Formula	Case	Method	Remark	Result
Si(110) covered by 1 ML H (one per top Si atom)	etch step (*Si)(*SiH)SiCl2 + Cl(g) → (*SiH)SiCl3 + *Si• (Cl• breaking the Si-Si back bond; once the site has reacted with 1 HCl), 1.25 nm² supercell	r²SCAN+rVV10	not checked against measurements; other bonds change too; without the halogen atom's spin-orbit coupling	reaction energy referenced to the separated reactants -3.19 eV
rutile SnO₂	gallium-antimony pair (Ga_Sn–Sb_Sn), most stable configuration of each charge state	DD-r²SCAN	not checked against measurements	lowest eigenvalue of the elastic dipole tensor in charge state 0 (positive for lattice expansion) -13.8 eV; middle principal value of the elastic dipole tensor Pij at q = 0 (positive = expands the crystal) -11.5 eV; P1 in the 0 charge state (elastic dipole principal values ordered P1 ≥ P2 ≥ P3, positive for dilatation of the crystal) -7.7 eV
interstitial nitrogen beneath the stepped Ir(211) surface	N coverage 5.5 atoms/nm² (4 per cell), most weakly bound atom at its most stable subsurface site within 2.15 Å of the surface, the rest staying adsorbed	RPBE on rescaled rev-vdW-DF2 geometries	the same calculation in rev-vdW-DF2 missed its lab check on pure metals; reference state: metastable, as a structure with two adatoms bonded lies lower	energy referenced to nitrogen adsorbed on the surface 1.82 eV
clean GaN(101̄0) surface after uptake of 4.1 H atoms/nm²	0.99 nm² supercell	HSE06//r²SCAN+rVV10	-	vacuum level shift relative to the unmodified surface, referenced to the electrostatic potential deep in the slab 0.00 eV
amorphous SiO₂ surface with OSiMe3 and OH coverages of 2.1 and 2.1 nm⁻², respectively	etch step (*O)3Si(OH) + HF(g) + NH3(g) → (*O)3SiF + H2O(g) + NH3(g) (HF replacing OH, with NH3 as the proton's relay), scission of the 1.62 Å bond at the Si with starting Si-O bonds of 1.60, 1.61, 1.62 and 1.65 Å, in-plane cell area 1.45 nm²	rev-vdW-DF2//r²SCAN+rVV10	r2SCAN+rVV10 missed its lab check on barriers; a proton is already shared or passed in the adsorbed state; one patch of a glass that a learned potential made; one site of one small amorphous model	Ea (from the adsorbed state) 1.03 eV; overall energy barrier (largest increase from any state to a subsequent one, including desorption) 1.34 eV
gas-phase dissociative ionization e⁻ + Te(OH)(OtBu) → Te(OtBu) + OH⁺ + 2 e⁻	-	r²SCAN-D4//ωB97X-D3(BJ)	not checked against measurements	0 K thermochemical threshold energy 15.76 eV
clean As-terminated Si(001)-(2×1)	neutral Sb atom on Si's site, 2.36 nm² supercell	r²SCAN+rVV10	-	average bond distance ⟨r⟩ to the surrounding host atoms for Sb in the second atomic plane 2.69 Å; mean nearest-neighbour Sb–host distance in the third atomic layer, between dimer rows 2.61 Å; average length of the Sb–host bonds in the fourth atomic layer, in the trough between dimer rows 2.59 Å; ⟨d(Sb–host)⟩, layer 4, under a dimer row 2.54 Å; average bond length between a Sb atom in the sixth atomic layer and its host neighbors 2.56 Å; mean nearest-neighbour Sb–host distance in the ninth atomic layer 2.56 Å
β-Ga₂O₃	vanadium at the gallium position, charge +1, spin 1/2, on the Ga site with 6 O at a mean 2.00 Å, about Cs symmetry, nucleus: Ga with 4 O at 1.83 to 1.88 Å, 3.47 Å from the atom with the most spin, mean of 2 alike	DD-PBE0 on HSE06 geometries	-	⁶⁹Ga quadrupolar coupling constant CQ 18.0 MHz; atomic spin population (Voronoi partitioning) 0.000 electrons
clean Cu(111) surface	surface Cu atom (bonded to H and 9 Cu; level with the adsorbate-free surface's top heavy atom; one of 3 alike) beside the adsorbed product of the step NH3 → NH2* + H* (NH3 dissociates at a bond to H), θ = 1.14 nm⁻²	RPBE ΔSCF on r²SCAN+rVV10 geometries	the product may have lower forms	Cu 2p3/2 BE (vs. EF, one-point calibration to experiment) 932.71 eV; copper 2p3/2 core-electron binding energy shift (ΔCEBE) from the same level in the substrate -0.10 eV
amorphous In-Ga-Zn oxide (In:Ga:Zn = 2:1:3)	O atom (neighbours Zn at 1.89 Å (which has 3 O), Zn at 1.93 Å (4 O), Zn at 2.06 Å (5 O), Zn at 2.14 Å (5 O); 2.22 Å from the defect) at an O vacancy with one H 3.5 Å away (charge 0; as H on metal; the missing O was bonded to 1 Ga and 3 Zn; the metals nearest to the vacant site are Zn at 1.6 Å, Zn at 2.0 Å, Zn at 2.0 Å, Zn at 2.2 Å and Zn at 3.2 Å)	LAK on r²SCAN geometries	not checked against measurements; a learned potential made the glass; this form is never the stable one in HSE06	isotropic component of the ¹⁷O hyperfine tensor -30.9 MHz; principal value of A(¹⁷O) with the smallest magnitude -21.6 MHz; intermediate-magnitude ¹⁷O A-tensor principal component -21.9 MHz; largest-magnitude principal value of the ¹⁷O hyperfine tensor -49.0 MHz
amorphous oxide of Ga and Zn in the atomic ratio 1:5	Zn atom (neighbours O at 1.92, 1.92 and 1.94 Å; H at 1.80 Å; nearest metal Ga at 2.80 Å; 1.8 Å from the defect) at an O vacancy holding one H (charge 0; as H on metal; the missing O was bonded to 1 Ga and 2 Zn; nearest metals Ga at 1.6 Å, Zn at 1.9 Å, Zn at 1.9 Å, Zn at 2.9 Å and Ga at 3.2 Å)	r2SCAN meta-GGA	a learned potential made the glass; it may ionize in a larger cell; this form is never the stable one in HSE06	s-orbital spin population in the atom's PAW sphere 0.011 electrons; p-projected spin density integrated over the atomic PAW sphere 0.020 electrons; d contribution to the atomic spin moment inside the PAW sphere 0.010 electrons
In_Cd-doped wurtzite CdS (P63mc, 2.78% of Cd sites, 5.5×10²⁰ cm⁻³)	neutral dopants in a periodic supercell, lattice constants fixed at the undoped r2SCAN+rVV10 values, without SOC	LAK on r²SCAN geometries	not checked against measurements	Fermi velocity relative to that of the undoped band, corrected for supercell zone folding 0.96; spectral weight of the unfolded band at the Fermi surface 84 %; In character of the band at the Fermi surface 12 %; projected weight of the undoped band on the atom to be replaced, at the Fermi surface 1.3 %